tetragonal Ta5VNi2 in P-4m2; hybrid DFT (HSE06) (remark: doubtful: it includes the strain energy of another functional's geometry); ΔH_f -0.03 eV atom⁻¹
tetragonal Y2ScAu2 in P4/mbm; TASK; near-Fermi-level density of states (DOS, window half-width ≈ 0.4 eV) 1.051 states/eV per atom
rhombohedral Hf3Zr2C4N in R-3m, neutral Va_Hf center (site 1 of 2), 30-atom host supercell, chemical potentials taken from the elemental phases; r2SCAN+D3(BJ)-ATM+SOC (remark: doubtful: it includes the strain energy of another functional's geometry); formation energy E_f 9.28 eV
rhombohedral CsNaTlSb in R3m; DFT (r2SCAN); hole effective mass (harmonic mean over directions) 0.479 m₀
cubic Cs2LiYI6 in Fm-3m, neutral Y_Li center, 40-atom host supercell, chemical potentials taken from the elemental phases; AM05 (remark: doubtful: it includes the strain energy of another functional's geometry); formation energy E_f 1.80 eV
monoclinic Rb2ZnAsH in P2_1/m; DFT (r2SCAN) (remark: doubtful); hole effective mass (harmonic mean over directions) 1.905 m₀
orthorhombic Ti5W in Cmmm; DFT (r2SCAN); lattice parameter a 4.561 Å; unit-cell parameter b 14.11 Å; c-axis lattice parameter 3.169 Å; calculated density 6.894 g/cm^3; ⟨d_NN⟩ 2.699 Å; average nearest-neighbor distance around Ti (CN = 12) 2.932 Å
Mo3B2 in P4/mbm; HISS; near-Fermi-level density of states (DOS, window half-width ≈ 0.4 eV) 0.361 states/eV per atom
Pb5Se3Te2 in Immm, (010) surface, 12.5 Å film; r2SCAN+rVV10+SOC (remark: doubtful: it includes the strain energy of another functional's geometry); specific surface energy 0.28 J m-2
antifluorite Mg2C, (111) slab, film thickness 12.5 Å; WC; E_vac − E_CBM 2.24 eV
orthorhombic Mg2Cd3AgCu2 in C222; DFT (r2SCAN); calculated density 7.438 g/cm^3; ⟨d_NN⟩ 2.864 Å; lattice parameter a 5.854 Å; unit-cell parameter b 8.097 Å; c-axis lattice parameter 5.847 Å; average nearest-neighbor distance around Ag (CN = 12) 2.895 Å
tetragonal Cs2SeF2Cl4 in I4/mmm, S_Cl center, substituted fraction x = 1/16; DD-r2SCANH; theoretical energy gap between occupied and unoccupied states 3.531 eV; net magnetic moment of the simulation cell (spin only) 1 μ_B; maximum atom-resolved spin moment 0.551 μ_B
Zn4S3Te in P-4m2, neutral O interstitial, 32-atom cell; DFT (PBEsol); theoretical largest E_g near the Fermi energy 1.201 eV; theoretical energy gap between occupied and unoccupied states 1.201 eV
MgSn3Zn2O6 in Pmm2, neutral Sn vacancy (site 1 of 2), 24-atom cell, from the pure elements; rev-vdW-DF2; formation energy E_f 2.56 eV
Ba4PtO6 in R-3c, neutral Ba interstitial, 44-atom cell; hybrid DFT (HSE06); greatest distance moved by any host atom 0.792 Å
orthorhombic NiSn2 in Pnma, (010) slab, film thickness 6.0 Å; HISS (remark: doubtful: it includes the strain energy of another functional's geometry); specific surface energy 0.75 J m-2
tetragonal PtPd2Al in I4/mcm, (101) slab, film thickness 4.4 Å; mBEEF; work function φ 5.21 eV
triclinic Al12GeP7As2Sb2 in P1, small pair separation; SevenNet-0 (machine-learned potential); pair binding energy (negative = bound) -0.083 eV
orthorhombic VMo in Pmmn; DFT (PBEsol); volume per atom 14.1 Å³ per atom
tetragonal Pr2O2Te in I4/mmm; DFT (PBEsol); net magnetization 0.80 μB per atom
tetragonal VNiGa in I4mm, (110) slab, film thickness 3.8 Å; DFT (r2SCAN); theoretical bandgap energy 0.00 eV
trigonal NiSiP2 in P3m1, (11-20) slab, film thickness 3.4 Å; DFT (r2SCAN); work function φ 5.19 eV
orthorhombic HgZn2S3 in Fdd2, (010) slab, film thickness 11.7 Å; DFT (PBEsol); E_vac − E_CBM 4.39 eV
monoclinic LaSe2 in P2_1/c, (001) slab, film thickness 8.4 Å; DFT (r2SCAN); IP 5.36 eV